Computed values

monoclinic Cs₂MgGeTe₄ [C2], (110) slab by r²SCAN+rVV10 -> γ_surf 0.2 J m-2
orthorhombic Sr₂PtAs₂ [Immm], (211) slab by DFT-r2SCAN -> γ_surf 0.7 J m-2
tetragonal MgIn₄N₅ [I4̄], (210) slab by r²SCAN+rVV10 -> γ_surf 1.6 J m-2
monoclinic Tl₂Ag₂HgZn₃As₄Se₁₂ [C2], (101̄) slab by DFT-r2SCAN (remark: may be polar) -> γ_surf 0.4 J m-2
rhombohedral lutetium sesquioxide [R3̄c], (112̄3) slab by DFT-r2SCAN -> γ_surf 1.7 J m-2
hexagonal Mg₂Mn₂Al₄Mo₃O₁₆ [P6₃mc], (101̄3) slab by DFT-r2SCAN (remark: may be polar) -> γ_surf 1.5 J m-2
tetragonal TiWIr₂Pt₂Zn₂ [P4̄m2], (112) slab by DFT-r2SCAN -> γ_surf 2.0 J m-2
tetragonal Ca₂LaGeN [P4/mbm], (101) slab by DFT-r2SCAN -> γ_surf 1.1 J m-2
orthorhombic Y₃Ta₃NiOsIr₄Sb₆ [Pmm2], (010) slab, non-spin-polarized by DFT-r2SCAN -> γ_surf 1.6 J m-2
Sb3Te2 [R-3m], (01-12) surface by r²SCAN+rVV10 (remark: perhaps lowered by a distortion) -> γ_surf 0.4 J m-2
TiNb6V4O14 [C2/c], (10-1) surface by r²SCAN+U -> γ_surf 1.8 J m-2
tetragonal Nb₂MoSe [P4/nmm], (001) slab by DFT-r2SCAN -> γ_surf 0.1 J m-2
hexagonal CoAl₆Si₂ [P6̄2m], (112̄1) slab, non-spin-polarized by DFT-r2SCAN -> γ_surf 1.2 J m-2
orthorhombic ZrMoN₂ [Pnma], (012) slab by DFT-r2SCAN -> γ_surf 2.2 J m-2
cubic TmMgS₂ [Fd3̄m], (211) slab by DFT-r2SCAN -> γ_surf 0.7 J m-2
rhombohedral TlHg₃Cd₃SnAs₃Se₁₂ [R3], (101̄1) slab by r²SCAN+rVV10 -> γ_surf 0.4 J m-2
triclinic NaCa₃Gd₄Ti₃Ta₄NbO₂₈ [P1], (010) slab by DFT-r2SCAN -> γ_surf 0.6 J m-2
Pb4Sn2TaAsO13 [P21], (10-1) surface by DFT-r2SCAN -> γ_surf 0.7 J m-2
Ba2TiO4 [P21/c], (10-3) surface by DFT-r2SCAN -> γ_surf 0.7 J m-2
tetragonal AgAlSi₂As₄ [I4̄2m], (102) slab by DFT-r2SCAN -> γ_surf 0.6 J m-2
tetragonal HgGa₂SiP₄ [I4̄2m], (100) slab by DFT-r2SCAN -> γ_surf 0.9 J m-2
cubic LuMgZn₂ [Fm3̄m], (331) slab by DFT-r2SCAN -> γ_surf 1.4 J m-2
orthorhombic CsAsOF₂ [P2₁2₁2₁], (012) slab by DFT-r2SCAN -> γ_surf 0.2 J m-2
GaSiPN4 [R3], (10-10) surface by DFT-r2SCAN (remark: may be polar) -> γ_surf 2.5 J m-2
epsilon-titanium(II) oxide, (112̄0) slab by DFT-PBEsol -> γ_surf 1.8 J m-2
triclinic ReTcSe₂S₂ [P1̄], (112̄) slab by r²SCAN+rVV10 -> γ_surf 0.7 J m-2
rhombohedral Sr₄IrO₆ [R3̄c], (134̄1) slab by DFT-r2SCAN (remark: may be polar) -> γ_surf 1.1 J m-2
hexagonal dilithium peroxide, (0001) slab by r²SCAN+rVV10 -> γ_surf 1.1 J m-2
cubic Sr₃PbTe₄ [Pm3̄m], (210) slab by r²SCAN+rVV10 -> γ_surf 0.6 J m-2
CuAuBe2 [Fm-3m], (110) surface by DFT-r2SCAN -> γ_surf 1.5 J m-2
Zn2PI [Pna21], (010) surface by r²SCAN+rVV10 -> γ_surf 0.5 J m-2
CsVO3 [Pbcm], (130) surface by DFT-r2SCAN -> γ_surf 0.2 J m-2